First-principles data

MoAu₂O₄ (Fd3̄m) by LDA => m_h* (harmonic average over directions) 2.441 m₀
AlB₃N₃P (Imm2) by r²SCAN+D3(BJ) (remark: doubtful) => density of electronic states g(E) within roughly 0.2 eV on either side of the Fermi level 0.146 states/eV per atom
Mn6S4SeTe (Cm) by r²SCAN (remark: not the ground state) => theoretical VBM–CBM gap 0.41 eV
Ni₂Pt₃Mo₅ (Cm), P = 10 GPa by GGA-PBEsol => density of electronic states g(E) within roughly 0.2 eV on either side of the Fermi level 0.811 states/eV per atom